Simulation summary

compound & space group & system & theory & remark & result \\
\hline
β-Ga2O3 & C2/m & Al on Ga's site next to a vacancy of O, on the Ga site with 6 O neighbours at a mean 2.00 Å and the O site with 3 Ga neighbours at a mean 1.87 Å, net spin 1 μB at charge +1 and 0 μB at charge 0, in a metastable form at charge +1 & DD-r2SCAN & one charge is never the lowest (negative U); the pair isn't bound at some charges; such values missed their lab check & PL FWHM (0 K, electron capture, initial charge +1) 0.55 eV \\
gaseous IrBr & - & name: iridium monobromide & binary-encounter-Bethe (BEB) theory on G0W0 levels//ωB97X-D3(BJ) & not checked against measurements & total electron ionization cross section at 70 eV 12.0 Å²; total electron ionization cross section at 100 eV 11.3 Å²; total electron ionization cross section at 200 eV 8.74 Å²; total electron ionization cross section at 500 eV 5.04 Å²; total electron ionization cross section at 1000 eV 3.03 Å² \\
Si(100)-(2×1):H with one H on each dimer atom & - & etch step (*Si)2SiI2 + I(g) → (*Si)SiI3 + *Si• (I• breaking the Si-Si back bond; once the site has reacted with 1 HI), 1.18 nm² surface cell & HSE06-D3(BJ)//r2SCAN+rVV10 & not checked against measurements; without the halogen atom's spin-orbit coupling & ΔE_ads before reaction (negative if bound) -0.64 eV \\
a-In–Ga–Zn–O with cation ratio In:Ga:Zn = 2:3:1 & - & O atom (bonded to 2 In and 1 Ga; 3.23 Å from the defect) at an O vacancy (charge 0; the missing O was bonded to 3 In; nearest metals In at 1.8 Å, In at 2.0 Å, In at 2.5 Å, Zn at 3.4 Å and Ga at 3.5 Å) & LAK on r2SCAN geometries & such values missed their lab check; a learned potential made the glass & C_Q(¹⁷O) 4.86 MHz \\
Si–C bond cleavage in the low-k organosilicate cluster model Si(OH)2F–CH3 by F⁻ with NH4⁺ in aqueous solution & - & reactants plus 3 explicit H2O, preformed etchant complex conc. 1 M, associative mechanism & ωB97M-V/C-PCM//B3LYP-D4 & this method missed its lab check & reactant-complex free energy at 25 °C, referenced to the free reactants 8.5 kJ/mol; G(TS1) − G(separated reactants) for Si–F formation at 25 °C 33.4 kJ/mol; ΔG(INT) vs. separated reactants (adduct, 25 °C) 15.7 kJ/mol; ΔG‡(TS2) with respect to the separated reactants for Si–C scission with H transfer at 25 °C 165.4 kJ/mol; free energy of the product complex with respect to the isolated reactants at 25 °C -93.1 kJ/mol \\
OsAl & Pm-3m & vacancy-mediated Re diffusion, initial configuration Re on Os site plus V(Os), ground-state pair has Re shifted to the Al site & optB86b-vdW on r2SCAN geometries & not checked against measurements; an upper bound; activation energies built on it missed their lab check & E_m (3D) 2.66 eV; E_saddle,max (solute hops) − E_min (solute–vacancy pair) 2.06 eV \\
the reaction SiH3Br* → SiH2Br* + H* on Sc/Si-terminated ScSi(010) (axes c < a < b) & - & - & harmonic transition-state theory on RPBE//rev-vdW-DF2 & a bond is so stretched that an adsorbate may be little more than its pieces; it probably has a faster way to split; no saddle was found on the path & log10 of the reverse rate constant in s⁻¹ at 300 °C, per site at unit coverages 7.4 \\
a-Ga-Zn-O (cation ratio Ga:Zn = 1:1) & - & Zn atom (neighbours O at 1.93, 1.93 and 2.06 Å; H at 1.74 Å; nearest metal Zn at 2.76 Å; 1.74 Å from the defect) at interstitial H (charge -1; as H on metal; nearest metals Zn at 1.7 Å, Zn at 1.8 Å, Zn at 2.3 Å, Zn at 2.4 Å and Zn at 2.7 Å) & r2SCAN & not checked against measurements; a learned potential made the glass; usually not the lowest form at this charge; includes a lasting rearrangement of the glass; without the cell's charged background, about 0.2 eV higher per unit of positive charge; with the core hole its sign may differ & initial-state Zn 1s core-level binding energy shift relative to the Zn average in the defect-free film 0.35 eV; initial-state chemical shift of the Zn 1s XPS binding energy from the same atom's defect-free value 0.10 eV \\
monoclinic HfO2 & - & nearest-neighbor Nb_{Hf}–N_{i} pair, charge-state-specific ground-state geometry & DD-r2SCAN & not checked against measurements & lowest of the three principal elastic dipole components, charge +2, Fermi level pinned to the VBM (positive = lattice dilation) -6.2 eV; middle eigenvalue of the elastic dipole tensor, charge state +2, E_F at the valence band maximum (positive for lattice expansion) 3.7 eV; largest principal value of the elastic dipole tensor in charge state +2 with the Fermi level at the VBM (positive for lattice expansion) 7.2 eV \\
elementary step HCOOH* ⟶ COOH* + H* on a Ru(10-15) surface precovered with trimethylenemethane, C(CH2)3, at 2.2 nm⁻² & - & 1.35 nm² cell, tmm: trimethylenemethane & harmonic transition-state theory on r2SCAN+rVV10//rev-vdW-DF2 & the same calculation in rev-vdW-DF2 missed its lab check on clean surfaces' barriers; the layer rearranges into a lower form than its reference; the layer has a lower arrangement that the search missed; the barrier may be too high, as the path starts above the reactants' lowest state; counts from the reactant's rearranged layer; the top may be too high, as its layer is in a higher form than the reactant's; the search may have missed a lower arrangement of the layer & log10 of the reverse rate constant in s⁻¹ at 300 °C, per site at unit coverages 2.9 \\
O atom transfer from adsorbed cyclo[C(CH2CH3)(O)CHCHCHCH] to the Ir(100) surface to leave adsorbed EtCp & - & - & RPBE//rev-vdW-DF2 & not checked against measurements & surface reaction energy ΔE, each adsorbate in its own cell -0.72 eV \\
monoclinic HfO2 (P21/c) alloyed with Y and V at 9.38% and 9.38% of the metal sites, respectively & - & unstressed, disorder represented by a single Hf26Y3V3O64 quasirandom cell & r2SCAN+rVV10 & - & mean strain-clamped static permittivity, electronic plus ionic 21.5; smallest principal component of the clamped static dielectric tensor 16.9; intermediate principal low-frequency dielectric constant at constant strain, ionic plus electronic 22.9; largest principal low-frequency dielectric constant, clamped (fixed strain) 24.9 \\